When Pd substituting for Cu (PdCu) in tetragonal CuAuSn in I4/mmm (site fraction 1/10) is calculated with OFR2, the density of states N(E) averaged over approximately E_F ± 0.4 eV is 0.319 states/eV per atom.
When Hf substituting for Y in Ba2YOsO6 in Fm-3m (1 in 4) is calculated with hybrid DFT (HSE06) (remark: not the ground state; doubtful), the calculated largest spacing between adjacent energy levels near the Fermi level is 0.356 eV and the net spin magnetization integrated over the cell is 1 μB.
When Sb substituting for Zn (SbZn) in ilmenite-type zinc metasilicate in R-3 (site fraction 1/8) is calculated with PET-MAD-S 1.6 (machine-learned potential), the substitution energy is 3.90 eV.
We ran DFT (r2SCAN) on the (001) surface of ZrP2O7 in Pnnm (5.4 Å film) and found that its surface energy is 1.04 J/m².
When the (110) surface of MgTaRuIr in F-43m (19.8 Å film) is calculated with HLE16, the vacuum work function is 4.70 eV.
We ran DFT-PBEsol on Br substituting for O (BrO) (site 1 of 2) in scandium aluminate perovskite (site fraction 1/24) and found that its net spin magnetization integrated over the cell is 1 μB.
When the orthorhombic LaIrIn4 (001) surface in Pmma (22.3-Å-thick slab) is calculated with DFT (r2SCAN), the vacuum work function is 3.33 eV.
We ran r2SCAN+SOC on the orthorhombic Sc3SeS2 (001) surface in Immm (16.7-Å-thick slab) and found that its surface energy is 1.29 J/m².
We ran DFT (r2SCAN) on P substituting for O (PO) in rhombohedral Ba2LaTaO6 in R-3 (site fraction 1/18) and found that its unit-cell parameter a is 6.141 Å, its c-axis length is 15.28 Å, its average nearest-neighbor distance at the doped site is 2.579 Å and its change in cell volume per atom is 3.897 %.
We ran DFT-PBEsol on a neutral Te vacancy (VTe) (6-fold site) in rhombohedral Pd2Te3 in R-3m (palladium-rich, 35 atoms/cell) and found that its formation enthalpy is 1.25 eV.
When the orthorhombic SrNiGe2 (100) surface in Cmmm (6.2-Å-thick slab) is calculated with HSEsol, the density of states N(E) averaged over approximately E_F ± 0.2 eV is 0.380 states/eV per atom.
When Zr substituting for Sc (ZrSc) in orthorhombic ScTiNi in Pnma (site fraction 1/8) is calculated with DFT-PBEsol, the density of states N(E) averaged over approximately E_F ± 0.4 eV is 0.877 states/eV per atom.
We ran PBEsol+DMFT on hexagonal La3FeAl3Si2 in P-62m and found that its calculated E_g is 0.00 eV.
When a (110)-oriented surface of tetragonal cadmium cyanamide (CdCN2) in I-42d (10.3-Å-thick slab) is calculated with DFT (LDA), the CBM depth below vacuum is 4.14 eV.
When the monoclinic MgAgInSe3 (010) surface in Cm (8.5-Å-thick slab) is calculated with DFT-PBEsol, the calculated minimum vertical band gap is 1.421 eV.
We ran MS1 on the tetragonal Ru3Ir2NiAl2 (110) surface in P4/mmm (9.6-Å-thick slab) (remark: doubtful: it includes the strain energy of another functional's geometry) and found that its surface energy is 2.82 J/m².
When a neutral Na-on-Cd antisite in Na6CdGe2 in C2/m (36-atom cell) is calculated with DFT-PBEsol (remark: doubtful), the density of states N(E) averaged over approximately E_F ± 0.4 eV is 0.273 states/eV per atom.
We ran r2SCAN+rVV10 on Au substituting for Pt (AuPt) in hexagonal Pt2Si3 in P63/mmc (site fraction 1/16) and found that its density of states N(E) averaged over approximately E_F ± 0.4 eV is 0.259 states/eV per atom.
When Sr2Cu in C2/m is calculated with DFT (r2SCAN), the E_form is -0.04 eV atom⁻¹.
We ran hybrid DFT (HSE06) on Ti substituting for Ga in Ga2Te3 in I41md (1 in 12) and found that its net spin magnetization integrated over the cell is 1 μB and its maximum local spin moment is 0.971 μB.
When orthorhombic InGa2Sb3 in C2221 is calculated with MACE-MPA-0 (machine-learned potential), the E_form is 0.01 eV atom⁻¹.
When a neutral Mg vacancy (VMg) (next to 2 Ga and 10 Mg) in hexagonal Mg14GaSn in P-6m2 (supercell of 32 atoms) is calculated with DFT-PBEsol, the density of states N(E) averaged over approximately E_F ± 0.4 eV is 0.424 states/eV per atom.
We ran hybrid DFT (HSE06) on tetragonal La4SnSb2 in I-42d and found that its density of states N(E) averaged over approximately E_F ± 0.4 eV is 0.778 states/eV per atom.
We ran DFT (r2SCAN) on tetragonal Cs2CdF4 in I4/mmm and found that its mean atomic volume is 21.1 A^3/atom.
When Hf4Cu4Ge2Si2Bi3Sb in Fmm2 is calculated with DFT (r2SCAN), the E_form is -0.16 eV atom⁻¹.
We ran r2SCAN+SOC on the tetragonal MoIr3Al2 (110) surface in P4/mmm (8.1-Å-thick slab) and found that its vacuum work function is 4.86 eV.
When the hexagonal Sc6ZnTe2 (10-10) surface in P-62m (20.0-Å-thick slab) is calculated with BEEF-vdW, the calculated E_g is 0.00 eV.
We ran DFT-PBEsol on monoclinic Sr3MgHf2Zr2Sb8 in C2/m and found that its mixing enthalpy with respect to P2/m Mg2HfZrSb4 and P2/m Sr2HfZrSb4 is 18.65 meV per atom.
When orthorhombic FePd2SeS in Ima2 is calculated with r2SCAN-L, the density of states N(E) averaged over approximately E_F ± 0.4 eV is 0.559 states/eV per atom.
We ran DFT (LDA) on Mg4Ag3Ge in R-3m and found that its calculated E_g is 0.00 eV.
We ran vdW-DF2 on Bi substituting for Se (BiSe) in rhombohedral Te2Se in R3m (site fraction 1/16) (remark: doubtful: it includes the strain energy of another functional's geometry) and found that its substitution energy is 0.56 eV.
When orthorhombic FeNiPt5 in Imm2 is calculated with DFT-PBEsol, the mass per unit volume is 18.44 g cm⁻³, the ⟨d_NN⟩ is 2.658 Å, the unit-cell parameter a is 2.706 Å, the b lattice parameter is 3.779 Å, the c-axis length is 19.19 Å and the average nearest-neighbor distance around Ni (CN = 12) is 2.690 Å.